GaN(10-10) with one NH<sub>2</sub> on each top Ga and one H on each top N, after adsorption of 4.1 HF per nm², 0.99 nm² cell by rev-vdW-DF2//r²SCAN+rVV10 -> shift of the vacuum level from the unmodified surface (against the potential deep in the slab) -0.20 eV
Si(100)-p(2×2) + 5.1 HBr/nm², adsorbed on the bare buckled-dimer surface, 1.18 nm² cell by HSE06//r²SCAN+rVV10 (remark: a rebuilt layer, which a real surface needn't reach; r2SCAN+rVV10 missed its lab check on level shifts) -> shift of the vacuum level from the unmodified surface (against the potential deep in the slab) 0.33 eV
β-Si3N4(10-10) with 4.5 NH2 and 4.5 NH per nm², after replacing 4.5 NH2 per nm² by Cl, 1.32 nm² cell by r²SCAN+rVV10 -> shift of the vacuum level from the unmodified surface (against the potential deep in the slab) 1.62 eV